Simulation summary

Mg2Pt2AlGa (space group P-3m1), 2 + 2 superlattice / HSE12 / calculated band gap 0.00 eV
GeSnTe2, ultrathin sheet, bilayer, one layer rotated by 180°, Sn over deeper-lying Te / vdW-DF2 (remark: doubtful) / work function 4.81 eV
AuCuMg4Sr2 (space group No. 38), SL with (m, n) = (1, 1) / vdW-DF-cx / density of states within about 0.4 eV of the Fermi level 0.552 states/eV per atom
AgCd2In2NaS6 (space group No. 7), SL with (m, n) = (2, 2) / PET-OMat-S (machine-learned potential) / shear modulus (Hill average) 14.49 GPa / Young's modulus (Hill average) 39.20 GPa / Poisson's ratio (Hill average) 0.353 / longitudinal speed of sound in a polycrystal 3.950 km/s / transverse speed of sound in a polycrystal 1.882 km/s / elastic Debye temperature 211.9 K
AgGaPd2 (space group No. 123) / LDA / density of states within about 0.4 eV of the Fermi level 0.300 states/eV per atom
WC-type molybdenum mononitride (space group No. 187) / HSE06 / formation energy -0.25 eV/atom; vs observed: MoN (phase not stated): formation enthalpy = -70 kJ/mol
Ge2HfO6Zr (space group No. 7), SL with (m, n) = (2, 2) / PBEsol (remark: doubtful) / hole mass (harmonic mean over directions) 1.692 m_e
NbTaTi2 (space group No. 11), SL with (m, n) = (2, 2) / HSE06 / calculated band gap 0.00 eV